MoO₁₂W₃ [Pmm2], -3% equibiaxial strain in (001) by GGA-PBEsol (remark: doubtful: the gap is so narrow that the bands may be inverted) -> hole effective mass (harmonic mean over directions) 1.538 m0
Ge₂O₈SiSn [Immm] by PBE+D3 -> hole effective mass (harmonic mean over directions) 1.349 m0
Cu₂GaO₄Sc [P-31m] by GGA-PBE -> hole effective mass (harmonic mean over directions) 2.332 m0, energy relative to the ordered P-3m1 structure 6.104 meV per atom
Pb2ZrHfO6 [R3m] by GGA-PBEsol -> hole effective mass (harmonic mean over directions) 0.832 m0
BiO₆Sr₂Ta [Pmm2] by rev-vdW-DF2 (remark: doubtful) -> hole effective mass (harmonic mean over directions) 1.159 m0
Ge4S2SeTe [Pm], +1% biaxial strain in the (001) plane by DFT-LDA -> hole effective mass (harmonic mean over directions) 0.823 m0
Cd₃STe₅Zn₃ [Cm] by GGA-PBE -> hole effective mass (harmonic mean over directions) 0.208 m0
Hf₂O₈SiZr [P2] by SCAN (remark: doubtful) -> hole effective mass (harmonic mean over directions) 3.062 m0
ZrI4 [P2/c] by DFT-LDA -> hole effective mass (harmonic mean over directions) 0.662 m0
Cl₆Cs₂PbSn [P4/mmm], +2.25% shear, axes [110] and [001] by vdW-DF-cx -> hole effective mass (harmonic mean over directions) 0.155 m0
BaCl₄Sn [R-3m] by DFT-LDA -> hole effective mass (harmonic mean over directions) 2.062 m0
O₄SiSn [C2], uniaxial strain ∥ [001]: +2% by GGA-PBEsol (remark: doubtful) -> hole effective mass (harmonic mean over directions) 6.065 m0
LiBiO3 [R32] by GGA-PBEsol (remark: doubtful: the gap is so narrow that the bands may be inverted) -> hole effective mass (harmonic mean over directions) 3.295 m0
orthorhombic caustic soda, -1.5% strain along [100], no Poisson relaxation by GGA-PBE (remark: doubtful) -> hole effective mass (harmonic mean over directions) 2.350 m0
NaNbO₆Sb₂ [P4mm] by GGA-PBE (remark: doubtful) -> hole effective mass (harmonic mean over directions) 1.308 m0
AlB₃Ga₂N₆ [P-6] by r²SCAN+rVV10 (remark: doubtful) -> hole effective mass (harmonic mean over directions) 2.772 m0
AlGaIn₂Se₆ [Cm] by r²SCAN -> hole effective mass (harmonic mean over directions) 0.926 m0
WMoSe3Te [P3m1], -2.4% biaxial strain in the (0001) plane by DFT-LDA -> hole effective mass (harmonic mean over directions) 1.964 m0
HfO₆Ti₂ [C222] by GGA-PBEsol (remark: doubtful) -> hole effective mass (harmonic mean over directions) 1.750 m0
Cd₂SnO₄ (dicadmium stannate) [Imma], in the Zn₂SnO₄ lattice by GGA-PBE (remark: doubtful) -> hole effective mass (harmonic mean over directions) 1.897 m0
SSe₃W₂ [C2/m], +1.5% shear, axes [010] and [100] by rev-vdW-DF2 -> hole effective mass (harmonic mean over directions) 0.884 m0, total energy per atom referenced to zero strain 0.259 meV per atom, shear stress 0.283 GPa
CuLiS₃Zr [Cmcm] by GGA-PBE (remark: doubtful) -> hole effective mass (harmonic mean over directions) 0.534 m0
GaTe (gallium monotelluride), 2D slab by r²SCAN -> hole effective mass (harmonic mean over directions) 1.731 m0
Ba₃HfO₉Zr₂ [Cmmm], -1.5% equibiaxial strain in (001) by GGA-PBE (remark: doubtful) -> hole effective mass (harmonic mean over directions) 1.150 m0